First-principles data

Calculations on HfSSe (P63mc) with PBE+D3(BJ) yield a calculated Eg of 0.00 eV.
Calculations on a sheet of W2MoS3Se3 (Cm) (1 layer) with PBE yield a calculated smallest valence-to-conduction band gap at the same k-point of 1.690 eV.
With PBEsol, we obtain for TaNbN2 (P-6m2) a density of states N(E) averaged over approximately EF ± 0.4 eV of 0.091 states/eV per atom.
Calculations on VRuNb2O8 (Immm) with PBEsol (remark: doubtful) yield an E_f of -2.22 eV per atom.
With PBEsol, we obtain for the (001) surface of ZrTi4N5 (I4/m) (8.6 Å film) a density of states N(E) averaged over approximately EF ± 0.2 eV of 0.463 states/eV per atom.
With optB88-vdW, we obtain for Cd3SeS2 (Imm2) (remark: doubtful: it includes the strain energy of another functional's geometry) a ΔE_mix vs. F-43m CdSe and F-43m CdS of 3.324 meV per atom.
With LDA, we obtain for WMoS₂Te₂ (Cm) a mh* (harmonic average over directions) of 1.439 m₀.
Calculations on the point defect Ge_Sb (site 4 of 4) in ordered Ba₀.₅Ca₀.₅Sb₂ (Pm) (1 in 16) with r2SCAN yield a density of states N(E) averaged over approximately EF ± 0.4 eV of 0.208 states/eV per atom.
With PBEsol, we obtain for WSiC₂ (P6₃mc) a V/N of 11.5 Å³ per atom.
Calculations on Ta₂VC₃ (Immm) with PBEsol (remark: doubtful: it includes the strain energy of another functional's geometry) yield an E_f of -0.57 eV per atom.
Calculations on the NiAs-type vanadium monophosphide (10-10) surface (8.1 Å film) with CHGNet 0.3.0 (machine-learned potential) yield an E_surf of 0.81 J/m2.
With AM05, we obtain for the Cu3Au-type HfRh₃ (111) surface (4.5 Å film) (remark: doubtful: it includes the strain energy of another functional's geometry) an E_surf of 2.47 J/m2.
With r2SCAN, we obtain for ordered In₀.₂₅Ga₀.₇₅Sb (P-43m) (remark: doubtful: the gap is so narrow that the bands may be crossed or inverted) a calculated Eg of 0.10 eV. Experimentally, In0.25Ga0.75Sb (alloy, F-43m) has a band gap of 0.5 eV (polycrystal, 300 K, electrical and optical).
With PW91, we obtain for the point defect Bᵢ[0] in hollandite-type KIr₄O₈ (I4/m) (26-atom cell, from the pure elements) (remark: doubtful: it includes the strain energy of another functional's geometry) a ΔEf of 0.03 eV.
With PBE+D3(BJ), we obtain for the point defect V_F[0] (next to 3 Ba and 1 Sr) in ordered Ba₀.₅Sr₀.₅F₂ (Pmn2₁) (24-atom cell) (remark: doubtful) a total spin moment per cell of 0.000 μB and a largest single-site spin moment (m_max) of 0.000 μB.
With PBEsol, we obtain for LiAlSi (P4/nmm) a density of states N(E) averaged over approximately EF ± 0.4 eV of 0.187 states/eV per atom.
Calculations on the (11-20) surface of wurtzite GaAs (P63mc) (10.2 Å film) with PBE0@PBE yield an ionization energy of 5.82 eV. In experiments on GaAs (F-43m), the ionisation energy is 5.56 eV.
With r2SCAN, we obtain for the point defect V_O[0] (next to 1 Mg, 2 Si and 1 Zn) in MgZnSiO₄ (Imma) (28-atom cell) a calculated max. energy gap near EF of 2.532 eV and a calculated E_gap (HOMO-LUMO) of 2.532 eV.
Calculations on Bi substituting for Se (site 6 of 7) in Pt5S3Se7 (P3m1) (1 in 21) with rev-vdW-DF2 yield a lattice parameter a of 3.735 angstrom, a doped-site bond distance d_avg, averaged over the 3 nearest neighbours of 2.730 angstrom and a ΔV_atom/V_atom of 0.715 %.
Calculations on Si7P (Amm2) (middle pair) with r2SCAN (remark: doubtful: it includes the strain energy of another functional's geometry) yield a defect–defect interaction energy (negative if attractive) of 0.086 eV.
With r2SCAN, we obtain for the (010) surface of Hf2CoNi3Si4 (Cm) (5.6 Å film) (remark: doubtful: it includes the strain energy of another functional's geometry) an E_surf of 2.47 J/m2.
Calculations on the point defect V_Ge[0] in ordered Ge₀.₅Si₀.₅O₂ (Cmmm) (24-atom cell, from the pure elements) with PBE+D3(BJ) (remark: doubtful: it includes the strain energy of another functional's geometry) yield a ΔEf of 10.87 eV.
Calculations on the point defect V_Al[0] in cubic aluminum monophosphide (32-atom cell, P-rich) with PBE (remark: doubtful: it includes the strain energy of another functional's geometry) yield a ΔEf of 3.79 eV.
Calculations on the (001) surface of TiGeO4 (I41/a) (7.7 Å film) with PBEsol yield a calculated smallest valence-to-conduction band gap at the same k-point of 2.971 eV.
With LDA, we obtain for Sn substituting for Al (site 2 of 2) in Al4Zr2C5 (R-3m) (8.33% Sn) a density of states N(E) averaged over approximately EF ± 0.4 eV of 0.143 states/eV per atom.
Calculations on Ti substituting for Ta in MgTa2O6 (P42/mnm) (1 in 8) with PBE yield an energy of substitution of 1.93 eV.
With PBE, we obtain for the (010) surface of ZrTiNbN3 (Imm2) (8.9 Å film) an E_surf of 1.29 J/m2.
Calculations on the MnFe (110) surface (P4/mmm) (6.9 Å film) with MEAM (force field) yield an E_surf of 1.93 J/m2.
With PBE, we obtain for the point defect Bi_Ge in beta-trigermanium tetranitride (P6₃/m) (1 in 12) (remark: doubtful) a total spin moment per cell of 0.500 μB and a largest single-site spin moment (m_max) of 0.066 μB.
With PET-OMat-S (machine-learned potential), we obtain for the LiMoC₂ (11-20) surface (R-3m) (9.2 Å film) an E_surf of 1.02 J/m2.
With rev-vdW-DF2, we obtain for ordered Sn₀.₅Ge₀.₅Se (Pmc2₁) a V/N of 25.4 Å³ per atom.
Calculations on Pb substituting for Sb (site 2 of 2) in hexagonal GeSb4Te7 (P-3m1) (1 in 12) with PBE yield a calculated E_gap (HOMO-LUMO) of 0.000 eV.